Li3B2O4F (Ibam) was studied in r2SCAN, where its average volume per atom equals 9.0 A^3/atom.
Within r2SCAN, LuSeF (P4/nmm) is found to have an average volume per atom of 16.8 A^3/atom.
Within optB86b-vdW, Tm(OH)3 (P1) is found to have an average volume per atom of 9.4 A^3/atom.
Within r2SCAN, TaAsO4 (Cc) is found to have an average volume per atom of 13.4 A^3/atom.